DFT results

DFT (PBE) gives tetragonal BiInPd2Au4 (P4/mmm) (remark: doubtful: it includes the strain energy of another functional's geometry) an energy relative to the composition-weighted average of Au2PdIn and Au2PdBi in their P4/mmm forms of 16.52 meV atom⁻¹.